Computed values

1. La₆Ge₃SeS₂ (space group C2/m): r2SCAN+rVV10 reflectivity (450 nm) 33 %, reflectivity (550 nm) 29 %, reflectivity (633 nm) 32 %, reflectivity (650 nm) 33 %
2. Zr₆Bi₂P (space group P-62m): DFT (r2SCAN) reflectivity (450 nm) 39 %, reflectivity (550 nm) 54 %, reflectivity (633 nm) 58 %, reflectivity (650 nm) 58 %
3. AgCu₃Mn₄O₁₂ (space group Im-3): r2SCAN+U reflectivity (450 nm) 34 %, reflectivity (550 nm) 32 %, reflectivity (633 nm) 28 %, reflectivity (650 nm) 28 %
4. Sr₂Pt₂Ge (space group Fdd2): DFT (r2SCAN) reflectivity (450 nm) 45 %, reflectivity (550 nm) 48 %, reflectivity (633 nm) 55 %, reflectivity (650 nm) 56 %